Simulation summary

| formula | symmetry | system | experiment | method | remark | result |
|---|---|---|---|---|---|---|
| indium hafnium tin nitride (InHf$_4$Sn$_2$N$_3$) | R$\bar{3}$m | - | - | DFT-r2SCAN | - | density 11.03 g/cm³; energy above competing phases 48 meV/atom; cohesive energy 6.10 eV/atom; states at Fermi level 0.28 per eV per atom |
| niobium oxide (Nb$_8$O) | Fmmm | - | - | DFT-r2SCAN | - | net moment 0.00 μB/atom |
| hafnium niobium carbide (HfNbC$_2$) | R$\bar{3}$m | - | - | DFT-r2SCAN | - | density 10.38 g/cm³; energy above competing phases -5 meV/atom; cohesive energy 7.90 eV/atom; states at Fermi level 0.31 per eV per atom |
| D019 yttrium trialuminide | P6$_3$/mmc | - | YAl3 (phase not stated): density 3.613 g/cm³ (X-ray density) | DFT (LDA) | - | density 3.78 g/cm³; energy above competing phases 6 meV/atom; states at Fermi level 0.39 per eV per atom |
| yttrium zinc carbide (YZnC$_6$) | P6/mmm | - | - | r2SCAN+D4 | - | energy of formation -0.13 eV/atom |
| silver indium selenide (AgIn$_3$Se$_5$) | Cm | - | - | r2SCAN+rVV10 | - | energy of formation -0.57 eV/atom |
| CaLaAlTiO$_6$ | Pc | - | - | DFT-r2SCAN | - | density 5.24 g/cm³; energy above competing phases 7 meV/atom; cohesive energy 6.66 eV/atom |
| ytterbium rhodium gallium germanide (YbRhGaGe) | Pnma | (001) slab | - | DFT-r2SCAN | on (001), nearest to Ga and Ge | energy of H2's fragments side by side in r2SCAN -0.28 eV |
| silver lead magnesium selenide (Ag$_2$PbMgSe$_4$) | I$\bar{4}$ | - | - | HSEsol | - | volume 27.3 Å³/atom |
| TlCrGeSeS$_3$ | P2$_1$/m | - | - | DFT-r2SCAN | - | energy of the cheapest swap of two unlike atoms 1.10 eV |
| SrLa2Bi3 | P-3m1 | - | - | r2SCAN+rVV10 | - | energy of formation -1.13 eV/atom |
| silver tantalum vanadium oxide (AgTa$_3$V$_2$O$_{13}$) | R$\bar{3}$c | - | - | DFT-PBEsol | - | density 6.87 g/cm³; energy above competing phases 77 meV/atom |